Crystal & System & Functional & Remark & Log10 of the uptake rate on Mo(110) over that on Si3N4 (150 °C) & Log10 of the uptake rate on Mo(110) over that on Si3N4 (250 °C) & Log10 of the uptake rate on Mo(110) over that on Si3N4 (350 °C) \\
\hline
bare Mo(110) versus amorphous Si3N4 with 4.3 NH2 and 4.3 NH per nm² & initial uptake of Mo(CO)6 after the inhibitor 2,2,6,6-tetramethyl-3,5-heptanedione (enol) (100 Pa; a layer with a one-molecule gap in each cell wherever it stays), precursor at 10 Pa & transition-state theory on r2SCAN+rVV10 (no better than guessing on published processes) & this method missed its lab check on sticking probabilities; first steps on ideal surfaces, not a film's selectivity; one patch of a glass that a learned potential made; the slab has a lower form; this approach missed its lab check on selectivity; uptake on Mo(110) may be too high & 11.8 & 10.3 & 9.3 \\